| Formula | Space group | System | Functional | Remark | Electron affinity [eV] |
|---|---|---|---|---|---|
| (0 0 1)-oriented WLi2O4-IV surface | C2/c | 12.5 Å thick film | sX-LDA | - | 3.53 |
| WSTe | Pmma | 2D form, 3 ML | HSE06+D3 | - | 3.67 |
| (1 1 0)-oriented Cs2GeBr6 surface | Fm-3m | 15.1 Å thick film | r2SCAN meta-GGA | - | 5.35 |
| (0 1 0)-oriented Sc2SbBi surface | Pbcm | 3.6 Å thick film | v2-sregTM | - | 4.70 |
| (0 0 1)-oriented wolframite-type MoMgO4 surface | - | 4.9 Å thick film | r2SCAN+rVV10 | - | 3.89 |
| (1 0 0)-oriented MgRb2HF3 surface | Immm | 4.0 Å thick film | HSE06 hybrid DFT | - | 0.54 |
| ilmenite TiSnO3 | - | 2D form, 2 ML | HSE06 hybrid DFT | - | 2.89 |
| (0 1 0)-oriented Rb2H2Te surface | C2/c | 5.9 Å thick film | HSE06 hybrid DFT | - | 0.97 |
| ordered ScOCl0.5Br0.5 | - | 2D form | r2SCAN meta-GGA | doubtful | 3.97 |
| BeCdSe2 (beryllium cadmium selenide) | Pmn21 | (1 0 0) face, 5.8 Å thick film | GGA-PBEsol | - | 3.87 |
| (1 0 0)-oriented Pb3SSeTe surface | C2/m | 13.0 Å thick film | MS-B86bl | - | 3.50 |
| HgZn2Se3 | Cc | (010) surface, 12.3 Å film | DFT-LDA | - | 4.52 |
| (11-20)-oriented GaB3N3P surface | P3m1 | 7.2 Å thick film | r2SCAN meta-GGA | - | 3.83 |
| (11-20)-oriented ordered Cd0.5Zn0.5S0.75Te0.25 surface | R3m | 6.1 Å thick film | WC | - | 3.67 |
| (1 0 1)-oriented intermetallic BaCaPb surface | P4/nmm | 8.9 Å thick film | HSE06 hybrid DFT | - | 3.58 |
| SrCuNiF6 | C2 | (100) surface, 10.8 Å film | HSE06 hybrid DFT | - | 4.13 |